Simulation summary

Formula  Case  Functional  Remark  Result
near-interface oxygen vacancy in a-SiO2/a-InGaZnO4, structural model 2  5.4 Å into the amorphous SiO2 from interface 1, total charge 0, reaction: Si-Si + HCl → Si-Cl + H-Si  RPBE + transition-state theory with a kT/h prefactor  one path at one site in one model; may include a change elsewhere in the stack; not checked against measurements  decadic logarithm of the forward rate constant in 1/s, corrected for zero-point energy, at 125 °C -7.3; decadic logarithm of the forward rate constant in 1/s, corrected for zero-point energy, at 400 °C 1.2; log10 of the backward rate constant in s⁻¹, including ZPE correction, at 125 °C -5.2; log10 of the backward rate constant in s⁻¹, including ZPE correction, at 400 °C 2.4
a C dangling bond (backed by three Si) near the interface of SiO2 on the polar faces of 4H-SiC  0.8 Å into the 4H-SiC from interface 2, the C face, (000-1), of 4H-SiC against SiO2, total charge 0, reaction: C• + HF → C-F + H  LC-ωPBE + transition-state theory with a kT/h prefactor  one path at one site in one model; not checked against measurements  decadic logarithm of the forward rate constant in 1/s, corrected for zero-point energy, at 125 °C -23.0; decadic logarithm of the forward rate constant in 1/s, corrected for zero-point energy, at 400 °C -8.1; log10 of the backward rate constant in s⁻¹, including ZPE correction, at 125 °C -2.4; log10 of the backward rate constant in s⁻¹, including ZPE correction, at 400 °C 4.1
near-interface oxygen vacancy in a-Al2O3/a-InGaZn4O7  0.2 Å into the amorphous InGaZn4O7 from interface 2, total charge 0, reaction: the O vacancy + H2 → 2 H on its cations  RPBE + transition-state theory with a kT/h prefactor  one path at one site in one model; not checked against measurements  decadic logarithm of the forward rate constant in 1/s, corrected for zero-point energy, at 125 °C 3.9; decadic logarithm of the forward rate constant in 1/s, corrected for zero-point energy, at 400 °C 7.8; log10 of the backward rate constant in s⁻¹, including ZPE correction, at 125 °C 1.8; log10 of the backward rate constant in s⁻¹, including ZPE correction, at 400 °C 6.6
Si dangling bond with two Si and one O back bonds near the interface of Si(001) with a HfO2/SiO2 stack  0.6 Å into the Si from interface 1, the upper (001) face of Si against SiO2, total charge 0, reaction: Si-H + HCl → Si-Cl + H2  HISS + transition-state theory with a kT/h prefactor  one path at one site in one model; not checked against measurements  decadic logarithm of the forward rate constant in 1/s, corrected for zero-point energy, at 125 °C -21.4; decadic logarithm of the forward rate constant in 1/s, corrected for zero-point energy, at 400 °C -7.1
threefold-coordinated Si atom (O_3≡Si•) near the interface of SiO2 on Si(001) (model 2)  2.6 Å into the amorphous SiO2 from interface 1, total charge 0, reaction: Si• + H2O → Si-OH + H  r2SCAN + transition-state theory with a kT/h prefactor  one path at one site in one model; not checked against measurements  decadic logarithm of the forward rate constant in 1/s, corrected for zero-point energy, at 125 °C 2.8; decadic logarithm of the forward rate constant in 1/s, corrected for zero-point energy, at 400 °C 7.1; log10 of the backward rate constant in s⁻¹, including ZPE correction, at 125 °C -5.6; log10 of the backward rate constant in s⁻¹, including ZPE correction, at 400 °C 2.2
DB_Si (Ge2Si back-bond configuration) near the Si0.75Ge0.25(001)/SiO2/HfO2 interface (Si0.75Ge0.25 at the in-plane lattice constant of Si)  0.6 Å into the Si0.75Ge0.25 from interface 4, the lower (001) face of Si0.75Ge0.25 against SiO2, total charge 0, reaction: Si• + H2O → Si-OH + H  LC-ωPBE + transition-state theory with a kT/h prefactor  one path at one site in one model; the released atom ends up bonded, not free; may include a change elsewhere in the stack; not checked against measurements  decadic logarithm of the forward rate constant in 1/s, corrected for zero-point energy, at 125 °C -0.6; decadic logarithm of the forward rate constant in 1/s, corrected for zero-point energy, at 400 °C 5.1; log10 of the backward rate constant in s⁻¹, including ZPE correction, at 125 °C -4.2; log10 of the backward rate constant in s⁻¹, including ZPE correction, at 400 °C 3.0
near-interface oxygen vacancy in a-Al2O3/a-InGa3Zn2O8  5.1 Å into the amorphous Al2O3 from interface 2, total charge 0, reaction: the O vacancy + H2 → 2 H on its cations  r2SCAN + transition-state theory with a kT/h prefactor  one path at one site in one model; the reactants have a lower arrangement; not checked against measurements  decadic logarithm of the forward rate constant in 1/s, corrected for zero-point energy, at 125 °C 3.6; decadic logarithm of the forward rate constant in 1/s, corrected for zero-point energy, at 400 °C 7.6
Si dangling bond back-bonded to three Si atoms near the Si2N2O/Si(001) interface  1.0 Å into the Si from interface 2, total charge 0, reaction: Si-H + H′2 → Si-H′ + HH′  RPBE + transition-state theory with a kT/h prefactor  one path at one site in one model; the same calculation in HSE06 missed its lab check  decadic logarithm of the forward rate constant in 1/s, corrected for zero-point energy, at 125 °C -8.4; decadic logarithm of the forward rate constant in 1/s, corrected for zero-point energy, at 400 °C 0.5; log10 of the backward rate constant in s⁻¹, including ZPE correction, at 125 °C -8.4; log10 of the backward rate constant in s⁻¹, including ZPE correction, at 400 °C 0.6
regular Al-O bond near the interface of Al2O3 on Ga-terminated GaAs(001)  1.2 Å into the amorphous Al2O3 from interface 1, the upper cation-terminated (001) face of GaAs against Al2O3, total charge 0, reaction: Al-O + H2O → Al-OH + H-O  HSE06 + transition-state theory with a kT/h prefactor  one path at one site in one model; not checked against measurements  decadic logarithm of the forward rate constant in 1/s, corrected for zero-point energy, at 125 °C 2.3; decadic logarithm of the forward rate constant in 1/s, corrected for zero-point energy, at 400 °C 6.8
host Ga-O bond close to the interface of an amorphous Al2O3 film on amorphous InGaZnO4  2.3 Å into the amorphous InGaZnO4 from interface 1, total charge 0, reaction: among the atoms of Ga-O + HF, a step that breaks Ga-O and O-H and forms O-H  r2SCAN+rVV10 + transition-state theory with a kT/h prefactor  one path at one site in one model; a more direct path may be much lower; not checked against measurements  decadic logarithm of the forward rate constant in 1/s, corrected for zero-point energy, at 125 °C 7.9; decadic logarithm of the forward rate constant in 1/s, corrected for zero-point energy, at 400 °C 10.2; log10 of the backward rate constant in s⁻¹, including ZPE correction, at 125 °C 6.1; log10 of the backward rate constant in s⁻¹, including ZPE correction, at 400 °C 9.1
near-interface oxygen vacancy in a-HfO2/a-SiO2  1.5 Å into the amorphous SiO2 from interface 1, total charge +1, reaction: H in the O vacancy → the vacancy + H on a nearby anion  r2SCAN + transition-state theory with a kT/h prefactor  one path at one site in one model; more than one step, with one saddle converged; not checked against measurements  decadic logarithm of the forward rate constant in 1/s, corrected for zero-point energy, at 125 °C -18.4; decadic logarithm of the forward rate constant in 1/s, corrected for zero-point energy, at 400 °C -5.4; log10 of the backward rate constant in s⁻¹, including ZPE correction, at 125 °C 9.1; log10 of the backward rate constant in s⁻¹, including ZPE correction, at 400 °C 10.9
near-interface oxygen vacancy in a-HfO2/a-InGaZnO4  0.0 Å into the amorphous HfO2 from interface 1, total charge +2, reaction: H in the O vacancy + H on a nearby anion → the vacancy + H2  HSE06 + transition-state theory with a kT/h prefactor  one path at one site in one model; may include a change elsewhere in the stack; not checked against measurements  decadic logarithm of the forward rate constant in 1/s, corrected for zero-point energy, at 125 °C -3.9; decadic logarithm of the forward rate constant in 1/s, corrected for zero-point energy, at 400 °C 3.2
a regular O atom near the interface of amorphous HfO2 on amorphous In2O3  3.0 Å into the amorphous HfO2 from interface 2, total charge +1, reaction: O-H → H on another O, sought towards the channel's middle  HISS + transition-state theory with a kT/h prefactor  one path at one site in one model; not checked against measurements  decadic logarithm of the forward rate constant in 1/s, corrected for zero-point energy, at 125 °C 7.3; decadic logarithm of the forward rate constant in 1/s, corrected for zero-point energy, at 400 °C 9.8; log10 of the backward rate constant in s⁻¹, including ZPE correction, at 125 °C 9.5; log10 of the backward rate constant in s⁻¹, including ZPE correction, at 400 °C 11.1
unsaturated As bond with As, Ga and In back-bonds, one each, near the interface of Al2O3 on As-terminated In0.5Ga0.5As(001)  1.3 Å into the In0.5Ga0.5As from interface 1, the upper As-terminated (001) face of In0.5Ga0.5As against Al2O3, total charge +1, reaction: As-H + H on an anion → bare As + H2  HISS + transition-state theory with a kT/h prefactor  one path at one site in one model; the reactants have a lower arrangement; a lower spin state wasn't relaxed; not checked against measurements  decadic logarithm of the forward rate constant in 1/s, corrected for zero-point energy, at 125 °C 0.9; decadic logarithm of the forward rate constant in 1/s, corrected for zero-point energy, at 400 °C 6.0
threefold-coordinated Si atom bonded to two Si and one O, close to the Al2O3/Si(001) interface  0.6 Å into the Si from interface 2, the lower (001) face of Si against Al2O3, total charge +1, reaction: Si-H + H in a bond of the channel → bare Si + H2  HISS + transition-state theory with a kT/h prefactor  one path at one site in one model; the same calculation in HSE06 missed its lab check  decadic logarithm of the forward rate constant in 1/s, corrected for zero-point energy, at 125 °C -0.9; decadic logarithm of the forward rate constant in 1/s, corrected for zero-point energy, at 400 °C 5.0; log10 of the backward rate constant in s⁻¹, including ZPE correction, at 125 °C 1.5; log10 of the backward rate constant in s⁻¹, including ZPE correction, at 400 °C 6.4
Si₂Ge≡Si• centre near the interface of SiO2 on Si0.75Ge0.25(110) pseudomorphically strained to Si  0.8 Å into the Si0.75Ge0.25 from interface 2, total charge 0, reaction: Si• + H2 → Si-H + H  LC-ωPBE + transition-state theory with a kT/h prefactor  one path at one site in one model; the released atom ends up bonded, not free; the same calculation in HSE06 missed its lab check  decadic logarithm of the forward rate constant in 1/s, corrected for zero-point energy, at 125 °C -1.8; decadic logarithm of the forward rate constant in 1/s, corrected for zero-point energy, at 400 °C 4.5; log10 of the backward rate constant in s⁻¹, including ZPE correction, at 125 °C 7.8; log10 of the backward rate constant in s⁻¹, including ZPE correction, at 400 °C 10.1